1. Y₃RhPt₂ZnIn₂ (Amm2): r2SCAN EFG V_zz (Pt) 32.6 ×10²¹ V/m², asymmetry parameter of the electric field gradient at Pt 0.20
2. perovskite SrIrO₃ (Pnma): r2SCAN EFG V_zz (Ir) 9.21 ×10²¹ V/m², asymmetry parameter of the electric field gradient at Ir 0.36
3. Ba₂Ni₂Ge (R3̄m): r²SCAN+rVV10 EFG V_zz (Ge) 10.2 ×10²¹ V/m², modulus of the germanium nuclear quadrupole coupling e²Qq/h 48.4 MHz, highest ν_NQR(Ge) 8.07 MHz
4. Ba₂AuNpS₅ (Cmc2₁): r²SCAN+rVV10 EFG V_zz (Au) 23.5 ×10²¹ V/m², asymmetry parameter of the electric field gradient at Au 0.91, modulus of the gold nuclear quadrupole coupling e²Qq/h 310 MHz, highest ν_NQR(Au) 175 MHz
5. LaRh₂IrAl₄ (R3̄m): r2SCAN EFG V_zz (Ir) -2.91 ×10²¹ V/m², asymmetry parameter of the electric field gradient at Ir 0.00, modulus of the iridium nuclear quadrupole coupling e²Qq/h 57.4 MHz, highest ν_NQR(Ir) 28.7 MHz
6. CrFeRuGa (Imm2): r2SCAN EFG V_zz (Cr) -2.72 ×10²¹ V/m², asymmetry parameter of the electric field gradient at Cr 0.09, modulus of the chromium nuclear quadrupole coupling e²Qq/h 9.85 MHz, highest ν_NQR(Cr) 4.93 MHz, EFG V_zz (Fe) 3.97 ×10²¹ V/m², asymmetry parameter of the electric field gradient at Fe 0.05
7. Pd₂Pt₅Cu (I4/mmm): r2SCAN EFG V_zz (Pd) -0.01 ×10²¹ V/m²
8. Cs3HgF6 (P21/c): r2SCAN EFG V_zz (Hg) -21.4 ×10²¹ V/m², asymmetry parameter of the electric field gradient at Hg 0.15, modulus of the mercury nuclear quadrupole coupling e²Qq/h 200 MHz, highest ν_NQR(Hg) 101 MHz
9. Ru₅AuGa₆ (Immm): r2SCAN EFG V_zz (Au) -9.47 ×10²¹ V/m², asymmetry parameter of the electric field gradient at Au 0.81, modulus of the gold nuclear quadrupole coupling e²Qq/h 125 MHz, highest ν_NQR(Au) 69.1 MHz
10. RhPd2AuIn4 (R-3m): r2SCAN EFG V_zz (Au) 4.48 ×10²¹ V/m², asymmetry parameter of the electric field gradient at Au 0.00, modulus of the gold nuclear quadrupole coupling e²Qq/h 59.2 MHz, highest ν_NQR(Au) 29.6 MHz
11. HfZr₂NiIr₂Al₃ (Amm2): r2SCAN EFG V_zz (Hf) 16.8 ×10²¹ V/m², modulus of the hafnium nuclear quadrupole coupling e²Qq/h 1369 MHz, highest ν_NQR(Hf) 293 MHz
12. TaNiRuPt (Pmmm): r2SCAN EFG V_zz (Pt) 14.2 ×10²¹ V/m², asymmetry parameter of the electric field gradient at Pt 0.54
13. La₃Pt (Pnma): r2SCAN EFG V_zz (Pt) 26.8 ×10²¹ V/m², asymmetry parameter of the electric field gradient at Pt 0.23
14. YCuAu₄Zn₂ (R3̄m): r2SCAN EFG V_zz (Y) -0.17 ×10²¹ V/m²
15. SrCa₂RhIn (P4/mmm): r2SCAN EFG V_zz (Ca) -4.63 ×10²¹ V/m², asymmetry parameter of the electric field gradient at Ca 0.11, modulus of the calcium nuclear quadrupole coupling e²Qq/h 4.57 MHz, highest ν_NQR(Ca) 0.977 MHz
16. ordered Mg₁.₅Zn₀.₅Pt (Cmmm): r2SCAN EFG V_zz (Pt) -1.66 ×10²¹ V/m², asymmetry parameter of the electric field gradient at Pt 0.37
17. La₃SbN (Cmmm): r²SCAN+rVV10 EFG V_zz (Sb) -2.84 ×10²¹ V/m², asymmetry parameter of the electric field gradient at Sb 0.73, modulus of the antimony nuclear quadrupole coupling e²Qq/h 37.3 MHz, highest ν_NQR(Sb) 10.3 MHz, EFG V_zz (N) -1.07 ×10²¹ V/m², asymmetry parameter of the electric field gradient at N 0.15
18. Y2AuSi (Amm2): r2SCAN EFG V_zz (Au) 13.3 ×10²¹ V/m², asymmetry parameter of the electric field gradient at Au 0.78, modulus of the gold nuclear quadrupole coupling e²Qq/h 176 MHz, highest ν_NQR(Au) 96.5 MHz
19. BaPt₂Sn (Pmmn): r2SCAN EFG V_zz (Pt) 27.9 ×10²¹ V/m², asymmetry parameter of the electric field gradient at Pt 0.03
20. Co₂NiIrAl₄ (R3̄m): r2SCAN EFG V_zz (Ir) 1.73 ×10²¹ V/m², asymmetry parameter of the electric field gradient at Ir 0.25, modulus of the iridium nuclear quadrupole coupling e²Qq/h 34.2 MHz, highest ν_NQR(Ir) 17.3 MHz
21. Rb6AuBr3Cl2 (C2/m): r²SCAN+rVV10 EFG V_zz (Au) 1.30 ×10²¹ V/m², asymmetry parameter of the electric field gradient at Au 0.50, modulus of the gold nuclear quadrupole coupling e²Qq/h 17.2 MHz, highest ν_NQR(Au) 8.96 MHz
22. Sr₂IrZn₇ (P4̄m2): r2SCAN EFG V_zz (Ir) -4.65 ×10²¹ V/m², asymmetry parameter of the electric field gradient at Ir 0.00
23. Y₄Pt₃Au (Pmm2): r2SCAN EFG V_zz (Au) 17.7 ×10²¹ V/m², asymmetry parameter of the electric field gradient at Au 0.80, modulus of the gold nuclear quadrupole coupling e²Qq/h 235 MHz, highest ν_NQR(Au) 129 MHz
24. ScAuSi (P-6m2): r2SCAN EFG V_zz (Au) 8.79 ×10²¹ V/m², asymmetry parameter of the electric field gradient at Au 0.00, modulus of the gold nuclear quadrupole coupling e²Qq/h 116 MHz, highest ν_NQR(Au) 58.1 MHz